NbTeSe4 in C2/c
functional: DFT (LDA)
remark: doubtful: it includes the strain energy of another functional's geometry
excess enthalpy over a mechanical mixture of C2/m TeSe2 and C2/m NbSe2: 78.37 meV per atom